Q: What does r2SCAN give for Au1 N2 P1 (space group Fdd2, #43)?
A: The E_form is 0.15 eV per atom.